{"compound": "amorphous ternary oxide containing gallium and zinc in a mole ratio of 2 to 1", "system": "Ga atom (bonded to 5 O at 1.87 to 2.07 Å), no defects, quench #1", "method": "r²SCAN", "remark": "such values missed their lab check; a learned potential made the glass", "⁷¹Ga quadrupolar coupling constant C_Q [MHz]": -9.3, "EFG tensor asymmetry": 0.31}
{"compound": "c-BN", "system": "Vac_N-H_i complex, charge 0, atom: B with 1 H at 1.11 Å and 3 N at 1.54 Å, 1.1 Å from the defect", "method": "HSE06 ΔSCF on r²SCAN geometries", "remark": "such values missed their lab check, which had only other elements", "B 1s binding energy shift with respect to the pristine bulk [eV]": -2.58}
{"compound": "4H-SiC", "space_group": "P63mc", "system": "B_C-O_C complex, ground-state configuration in each charge state", "method": "DD-r²SCAN", "remark": "not checked against measurements", "relaxation volume in charge state 0 [Å^3]": 6.4, "slope of the defect formation energy versus biaxial strain in the (001) plane (tensile positive) for charge state 0 [meV/%]": -236, "strain derivative of the defect formation energy for uniaxial stress along [100] (tensile strain positive), charge state 0, minimum over defect orientations [meV/%]": -138, "dE_f/dε for uniaxial stress ∥ [100] (ε > 0 in tension, q = 0, max. over orientations) [meV/%]": -7}
{"compound": "an isolated pair of neutral Si and Ir atoms", "system": "lowest electronic state found, head-on collision, by centre-of-mass energy", "method": "scalar-relativistic Hartree-Fock", "remark": "not checked against measurements", "distance of closest approach at 1000 eV [Å]": 0.571, "distance of closest approach at 3000 eV [Å]": 0.4001}